DFT results

Formula	Symmetry	Case	Functional	Remark	Result
Co	Fm-3m	He trapped at a vacancy, ferromagnetic, He next to 12 Co	RPBE	-	q_Bader(He) -0.11 e; He Bader volume 5.2 Å³; μ(He) 0.01 Bohr magnetons; total magnetic moment change ΔM with respect to the pristine host -1.7 Bohr magnetons
aqueous Si(OH)F₂-GeH₃ + F⁻ reaction (Si–Ge cleavage, SiGe cluster model)	-	3 further explicit waters, etchant at 1 mol/L, an alternative to the lowest path found, associative path	ωB97M-V/SMD//B3LYP-D4	this method missed its lab check; ωB97M-V's barriers for Ge and SiGe are far above those from measured etch rates	maximum Gibbs energy rise from the reactants or any minimum to a later transition state at 25 °C 53.9 kJ mol⁻¹
Re/1H-WSe₂ monolayer with one upper-face Se monovacancy (one Re atom, no substrate)	-	-	r2SCAN+rVV10	this method missed its lab check	E_bind at the most favourable binding site, free-atom reference, positive when bound 4.93 eV; transition-state energy for penetration relative to the free atom -2.43 eV; formation energy at the most stable site, referenced to bulk Re 3.03 eV; energy change on moving one Re atom from the bulk to the transition state for crossing the sheet 5.53 eV; energy at the most stable site relative to an adatom on the pristine sheet -4.11 eV; E_TS for penetration vs. adatom on the pristine sheet -1.61 eV
Au(111) + 27.5 O/nm² (adsorbed on the bare surface)	-	removal of one surface atom as Au(g), 0.87 nm² cell	r2SCAN+rVV10	not checked against measurements; a rebuilt layer, which a real surface needn't reach; an upper bound	ΔE_rem (minimum over sites found, any ligands supplied by the surface) 4.42 eV